PET-OMAD-S (machine-learned potential) gives Al₂GaN₂As [P2₁, #4] a K_0 of 136 GPa. HSE06 gives HgNaSbTe₄ [I-4, #82] a K_0 of 11 GPa. PET-OMat-S (machine-learned potential) gives Ga₅InAs₅Sb [P3m1, #156] a K_0 of 53 GPa. MACE-MPA-0 (machine-learned potential) predicts that AgKRbSb [Ama2, #40] has a K_0 of 16 GPa. PBEsol gives Al₂NiCo₂Mo [I4mm, #107] a K_0 of 211 GPa. rVV10+U predicts that ZnPb₂O₂BrCl [Cm, #8] has a K_0 of 42 GPa. PBEsol gives Al₂CO (aluminum monoxycarbide) [I-42d, #122] a K_0 of 160 GPa. PET-OMat-S (machine-learned potential) gives Ag2ZnSiS2Te2 [C2] a K_0 of 44 GPa.